Computed values

crystal	symmetry	functional	cell volume per atom [A^3/atom]
monoclinic La₄MnCl₅	C2/m, #12	r2SCAN+rVV10	26.1
Y5Co4	C2/m	DFT-r2SCAN	21.9
Ta4AlP	P4/mcc	DFT-r2SCAN	16.2
monoclinic K₃AgMg₂Cl₉	C2/m, #12	r2SCAN+rVV10	24.7